Simulation summary

NbNi2 (Immm) / SevenNet-0 (machine-learned potential) / Debye temperature (elastic) 328.5 K
rhombohedral MoS2 / LDA (remark: doubtful: it includes the strain energy of another functional's geometry) / ΔE_f -1.2 eV per atom; vs observed: MoS2 (P63/mmc): formation enthalpy -65.8 kcal/mol (298 K, crystalline, fluorine bomb calorimetry)
CoNiPt2 (Pmmm), 1 + 1 superlattice / PET-OMat-S (machine-learned potential) / ΔE_f -0.1 eV per atom
TiNbMoCu (Pmmm), 2 + 2 superlattice / r2SCAN / ΔE_f -0.1 eV per atom
Sc2AgCu (Cmcm) / rMS-RPBEl / average DOS within approximately ±0.4 eV of the Fermi level 0.749 states/eV per atom
Ti6TlInN2 (P4/mmm), 2 + 2 superlattice / PBEsol / volume per atom 14 Å^3/atom
Co4CuAg (P4/mmm), 1 + 1 superlattice / PBEsol / volume per atom 12 Å^3/atom
TiMgGa (P6_3/mmc) / HSE06 / elastic modulus C33 205.9 GPa / elastic modulus C44 76.51 GPa / Poisson's ratio ν_H in the Hill approximation 0.227 / longitudinal wave speed c_L in a polycrystal 6.170 km s⁻¹ / polycrystalline shear wave velocity 3.665 km s⁻¹ / Debye temperature (elastic) 470.5 K
Sr2Ag2Pd2ZnGe3 (P-4m2), 1 + 1 superlattice / HSE03 / average DOS within approximately ±0.4 eV of the Fermi level 0.393 states/eV per atom
Ti2Tc2NiPdAl2 (P-4m2), 1 + 1 superlattice / r2SCAN / volumetric mass density 7.600 g/cc / avg. NN distance r_NN 2.617 Å / cell length a 4.288 Å / lattice parameter c 6.067 Å / mean interatomic distance between palladium and its 8 nearest neighbouring atoms 2.644 Å / mean interatomic distance between nickel and its 8 nearest neighbouring atoms 2.608 Å
TiNbPt2Si2 (P21/c), 2 + 2 superlattice / WC (remark: doubtful: it includes the strain energy of another functional's geometry) / ΔE_f -1.0 eV per atom
Ti4ZnRh (P4/nmm), 2 + 2 superlattice / LDA / calculated energy band gap 0.0 eV
TiRhCu2Ni2 (Imm2), 1 + 1 superlattice / r2SCAN+rVV10 / ΔE_f -0.2 eV per atom
Y3Ru2Cd (P4/mmm) / PBEsol / ΔE_f -0.3 eV per atom
Ga4P2SbAs (Cm), 1 + 1 superlattice / AM05 / volume per atom 23 Å^3/atom
ZrPdPtGe2 (I-4m2) / BEEF-vdW / ΔE_f -0.5 eV per atom
zinc-blende CoN / rSCAN / volume per atom 9 Å^3/atom
PNCl2 (Cmc2_1) / MS1 (remark: doubtful) / m_h* (harmonic average over directions) 5.282 m₀
Cu3Ru3Ir2 (P-3m1), 2 + 2 superlattice / OFR2 (remark: doubtful: it includes the strain energy of another functional's geometry) / ΔE_f 0.1 eV per atom
Ta2V2GeSi (P4mm) / PBEsol / calculated energy band gap 0.0 eV
Nb3Zn (Pm-3n) / PBEsol / volume per atom 17 Å^3/atom
Al2SbAs (Cmmm), 1 + 1 superlattice / PBEsol+D3(BJ) / strong-absorption edge at α = 10 × 10⁴ cm⁻¹ 2.397 eV / reflectance at 589 nm 36.55 % / index of refraction n for 589 nm light 4.049 / extinction coefficient k at 589 nm 0.174 / index of refraction n for 193 nm light 0.905 / extinction coefficient k at 193 nm 2.451
TiBrClI2 (Cmmm), 1 + 1 superlattice / rev-vdW-DF2 / volume per atom 31 Å^3/atom
Nb2Cr3Co (R-3m) / AM05 (remark: doubtful: it includes the strain energy of another functional's geometry) / ΔE_f -0.1 eV per atom